Calculated properties

Q: What does GGA-PBEsol give for the open ledge with line direction [11-2] on the (111)-oriented surface of aluminum (Al) in Fm-3m (unreconstructed, monatomic step, from vicinal (465), terrace width 14.2 Å) (remark: the same calculation in r2SCAN+rVV10 missed its lab check)?
A: The step formation energy per period is 462 meV and the step formation energy per length is 93.9 meV/Å.

Task: estimate the ωB97M-V//ωB97X-D3(BJ) result for the gas-phase dissociation SiCl3(NH3)⁺ → SiCl2(NH3)⁺ + Cl (remark: not checked against measurements).
Answer: dissociation energy at 0 K 4.83 eV

Q: What does optB88-vdW//rev-vdW-DF2 give for the reaction COH* → CO* + H* on Si-terminated hexagonal MoSi2(10-11) (remark: not checked against measurements)?
A: The reaction energy (each species adsorbed separately) is -1.00 eV.

Q: What does r²SCAN+rVV10 give for Nb grown pseudomorphically on Ti(0001) (3-monolayer film) (remark: the slab's magnetism may be an artefact)?
A: The work function is 4.75 eV, the shortest distance from the first layer to substrate Ti is 2.80 Å, the magnitude of the top layer's Hirshfeld spin moment per atom is 0.00 μB and the top layer's d-band centre relative to the Fermi level is 0.91 eV.

Q: What does scalar-relativistic r²SCAN give for a two-atom system of uncharged Ne and P in free space (lowest state identified, negative values mean the phosphorus end is negative)?
A: The dipole moment (1.4 Å apart) is -3.39 D, the dipole moment (1.5 Å apart) is -3.00 D, the dipole moment (1.6 Å apart) is -2.62 D, the dipole moment (1.8 Å apart) is -2.18 D, the dipole moment (2 Å apart) is -1.51 D and the dipole moment (2.2 Å apart) is -0.98 D.

Q: What does r²SCAN give for wurtzite Al0.75Sc0.25N with 8.33% Ga on the cation sublattice (zero stress, single Al32Sc12Ga4N48 SQS, homogeneous polarization switching via the nonpolar h-BN-like phase)?
A: The spontaneous polarization (half the charge switched along c) is 118.4 μC/cm².

Task: estimate the r²SCAN result for an O atom (bonded to 3 Ga; 3.76 Å from the defect) at interstitial H (charge -1; as a hydroxyl; nearest metals Ga at 2.4 Å, Ga at 2.7 Å, In at 2.7 Å, Ga at 2.9 Å and Ga at 3.6 Å) in amorphous In-Ga oxide (In:Ga = 1:5) (remark: not checked against measurements; a learned potential made the glass; metals trap two of the electrons, and in HSE06 such forms are almost never as stable as charge +1; includes a lasting rearrangement of the glass; without the cell's charged background, about 0.2 eV higher per unit of positive charge; with the core hole its sign may differ).
Answer: initial-state O 1s binding-energy shift (relative to its element's mean in the defect-free film) 0.34 eV and initial-state O 1s binding-energy shift (relative to the same atom without the defect) 0.01 eV

Q: What does harmonic transition-state theory on RPBE//rev-vdW-DF2 give for cleavage of chlorine from surface-bound SiClN(CH3)2, with SiN(CH3)2 and Cl both staying adsorbed, on NbSi2(10-12) terminated by silicon?
A: The log10 of the forward rate constant in s⁻¹ (200 °C) is 7.6, the log10 of the forward rate constant in s⁻¹ (300 °C) is 8.6, the log10 of the forward rate constant in s⁻¹ (400 °C) is 9.4 and the log10 of the backward rate constant in s⁻¹ (300 °C, per site at unit coverages) is 1.6.

Task: estimate the r²SCAN+rVV10 result for the reaction OH(surface) + HBr(g) → Br(surface) + H2O(g) on GaN(0001), with OH on three in four of the top Ga atoms and H2O on the rest, after replacing 1.0 OH per nm² by Br (1.05 nm² cell) (remark: not checked against measurements; the polar slab has an unscreened field; the starting surface has a lower form).
Answer: mean reaction energy (from zero up to this coverage) -0.77 eV

Task: estimate the PW6B95-D3(BJ)//ωB97X-D3(BJ) result for the gas-phase silylation Cu(iPr-amd) + SiH4 → Cu(SiH3) + HiPr-amd (HiPr-amd: N,N'-diisopropylacetamidine, iPr-amd: N,N'-diisopropylacetamidinate) (remark: not checked against measurements).
Answer: reaction enthalpy at 298 K -12.0 kJ/mol

Q: What does r²SCAN-D4//ωB97X-D3(BJ) give for the gas-phase reaction SiH2Cl2 + N2H4 → SiH2ClNHNH2 + HCl (remark: the same calculation in ωB97M-V missed its lab check on activation energies; the saddle lies below the separated products)?
A: The activation enthalpy at 298 K (from separated reactants, singlet path) is 11.2 kJ/mol.

Task: estimate the ωB97X-D3(BJ) result for gaseous RuF2Cl2⁺ (doublet, cation of: dichlorodifluororuthenium).
Answer: Hirshfeld charge on the Ru atom 0.93 e, Hirshfeld charge on each F atom -0.09 e, Hirshfeld charge on each Cl atom 0.13 e, Hirshfeld spin population on the Ru atom 0.62, Hirshfeld spin population on each F atom 0.07 and Hirshfeld spin population on each Cl atom 0.12

Task: estimate the r²SCAN result for an O atom (bonded to 2 In, 1 Ga and 1 Zn; 3.92 Å from the defect) at interstitial H (charge -1; as a hydroxyl; nearest metals Ga at 2.4 Å, Zn at 2.5 Å, In at 2.6 Å, Zn at 2.7 Å and Ga at 3.1 Å) in amorphous mixed oxide of indium, gallium and zinc in the atomic proportions 2:1:1 (remark: not checked against measurements; a learned potential made the glass; metals trap two of the electrons, and in HSE06 such forms are almost never as stable as charge +1; includes a lasting rearrangement of the glass; without the cell's charged background, about 0.2 eV higher per unit of positive charge; with the core hole its sign may differ).
Answer: initial-state O 1s binding-energy shift (relative to its element's mean in the defect-free film) -0.03 eV and initial-state O 1s binding-energy shift (relative to the same atom without the defect) 0.09 eV

Task: estimate the r²SCAN+rVV10 result for a surface O atom (bonded to Al, and to Si of the adsorbate; 0.5 Å above the adsorbate-free surface's top heavy atom) beside intact adsorbed Si2Cl6 on hydroxylated α-Al2O3(0001), with 15.3 bridging OH per nm² (coverage 0.73 per nm²) (remark: partly dissociated, with a bond stretched by over 18%; a bond of the surface opens).
Answer: bond length O-Al 1.88 Å and bond length O-Si (to the adsorbate) 1.61 Å

Q: What does r²SCAN+rVV10 give for the etch step (*Si)(*SiH)2SiH + HF(g) + H2O(g) → (*SiH)2SiHF + *SiH + H2O(g) (HF breaking the Si-Si back bond, with H2O as the proton's relay) on Si(110), with one H on each top Si atom (1.25 nm² cell) (remark: not checked against measurements)?
A: The co-adsorption energy of both molecules before reaction (negative if bound) is -0.71 eV, the reaction energy (from the separated reactants to the separated products) is -0.65 eV, the reaction energy (from the separated reactants to the separated products, at the best site found) is -0.70 eV, the reaction energy (from the separated reactants to the adsorbed products, before desorption) is -0.88 eV and the desorption energy of the gaseous product is 0.23 eV.

Task: estimate the r²SCAN result for a pair made of an O-on-As substitution and a Si-on-Al substitution in cubic aluminum arsenide (charge state +1, C_3v symmetry).
Answer: mean distance from O to 3 Al neighbours (for the defect's O, 64-site cell, one k-point) 1.917 Å, mean distance from Si to 3 As neighbours (for the defect's Si, 64-site cell, one k-point) 2.372 Å and net spin moment 1 μB

Task: estimate the ωB97M-V/SMD//B3LYP-D4 with 12 explicit outer waters result for ligand substitution in aqueous medium ([Ti(OH)4(H2O)2] + C6H8O7 ⇄ [Ti(C6H5O7)(OH)(H2O)2] + 3 H2O) (ligand, in any protonation state: citrate) (remark: not checked against measurements, and ωB97M-V/SMD's mean absolute error on binding constants is 1.8 log units).
Answer: log10 of the equilibrium constant at 25 °C 13.2 and standard Gibbs energy of reaction at 25 °C -75.6 kJ/mol

Task: estimate the scalar-relativistic r²SCAN result for a two-atom system of uncharged La and Lu in free space (lowest-energy electronic solution found, classical scattering integral over the repulsive part of the pair potential, Lu impact on La at rest, energy as E_lab) (remark: not checked against measurements).
Answer: nuclear stopping cross section (at 226 eV) 621 eV Å², nuclear stopping cross section (at 678 eV) 1210 eV Å², nuclear stopping cross section (at 2260 eV) 2330 eV Å² and nuclear stopping cross section (at 6779 eV) 3960 eV Å²

Task: estimate the HSE06 on r²SCAN geometries result for an O atom (bonded to 1 In and 3 Zn; 2.51 Å from the defect) at interstitial H (charge -1; as H on metal; nearest metals Zn at 1.7 Å, Zn at 1.9 Å, In at 2.5 Å, Zn at 2.6 Å and Zn at 2.7 Å) in amorphous indium zinc oxide with an atomic In:Zn ratio of 1:5 (remark: such values missed their lab check; a learned potential made the glass; usually not the lowest form at this charge).
Answer: quadrupole coupling C_Q of ¹⁷O -2.66 MHz

Task: estimate the r²SCAN result for a Ga atom (neighbours O at 1.87, 1.88, 1.98 and 2.04 Å; nearest metal Ga at 2.80 Å; 1.64 Å from the defect) at an O vacancy (charge +1; the missing O was bonded to 1 Ga and 2 Zn; nearest metals Ga at 1.6 Å, Zn at 1.9 Å, Zn at 1.9 Å, Zn at 3.4 Å and Zn at 3.5 Å) in amorphous gallium zinc oxide with an atomic Ga:Zn ratio of 1:1 (remark: not checked against measurements; a learned potential made the glass; this method's Ga and In couplings were 30 to 70% too small in two measured radicals; the isotropic part lacks core polarization; this form is never the stable one in HSE06).
Answer: isotropic ⁶⁹Ga hyperfine coupling 670 MHz, principal ⁶⁹Ga hyperfine value (smallest in size) 643 MHz, principal ⁶⁹Ga hyperfine value (middle in size) 646 MHz and principal ⁶⁹Ga hyperfine value (largest in size) 721 MHz

Task: estimate the DLPNO-CCSD(T)/CBS//B3LYP-D4 plus ωB97M-V/SMD solvation result for aqueous-phase scission of the boron–oxygen bond in B(OH)2-OB(OH)2 (a molecular model for B2O3) by HF (associative attack at 1 molar etchant, with 3 more water molecules included explicitly) (remark: this method missed its lab check; in ωB97M-V/SMD it lies below a neighboring minimum, so is no barrier from that side).
Answer: Gibbs energy of the second transition state relative to the separated reactants (H transfer, 25 °C) 32.8 kJ/mol

Q: What does r²SCAN+rVV10 give for trivalent Si center back-bonded to two Si atoms and one O atom near the Si(001)/SiO2 interface (1.2 Å into the Si from interface 1, total charge 0, reaction: Si• + NH3 → Si-NH2 + H) (remark: one path at one site in one model; the released atom ends up bonded, not free; an end point may not be fully relaxed; more than one step, with one saddle converged; not checked against measurements)?
A: The energy of the transition state relative to the neutral dangling bond alone and NH3 in the gas is 0.06 eV.

Task: estimate the HISS result for a P-on-O substitution in quartz (silica) in P3_221 (N↑ − N↓ equivalent to 2 μB at q = +1 and 1 μB at q = 0) (remark: the spin is unsure; such values missed their lab check).
Answer: vertical emission energy if radiative (electron capture at charge +1) 4.65 eV, vertical photoionization energy (electron release from charge 0) 7.29 eV, vertical emission energy if radiative (hole capture at charge 0) 1.68 eV and vertical photoionization energy (hole release from charge +1) 4.32 eV

Q: What does transition-state theory with Eckart tunneling on PW6B95-D3(BJ)//ωB97X-D3(BJ) give for the gas-phase abstraction Zn(CH3)2 + OH → Zn(CH2)(CH3) + H2O (remark: overstated, as the saddle lies below the reactants)?
A: The log10 of the rate constant in cm³ molecule⁻¹ s⁻¹ (100 °C, high-pressure limit) is -10.1, the log10 of the rate constant in cm³ molecule⁻¹ s⁻¹ (200 °C, high-pressure limit) is -10.4, the log10 of the rate constant in cm³ molecule⁻¹ s⁻¹ (300 °C, high-pressure limit) is -10.6 and the log10 of the rate constant in cm³ molecule⁻¹ s⁻¹ (400 °C, high-pressure limit) is -10.7.